Th4AlGe (I422), (332) surface by r2SCAN+rVV10 → surface energy per unit area 1.48 J/m2
BiRhTe(201) slab (P213) by r2SCAN+rVV10 → surface energy per unit area 1.18 J/m2